{"compound": "LiTaMnH6", "space_group": "F-43m", "method": "DFT-r2SCAN", "V/N [Å³/atom]": 6.5}